First-principles data

crystal	symmetry	theory	remark	highest phonon wavenumber at q = 0 (without LO–TO splitting) [cm⁻¹]
cubic Zr-Ag-Pt-Sn compound Zr₄Ag₃Pt₅Sn₄	P4̄3m	PBEsol	without LO-TO splitting	193
orthorhombic ordered Ba₀.₅Ca₀.₅InBi₂	Imma	PET-OMAD-S (machine-learned potential)	without LO-TO splitting	145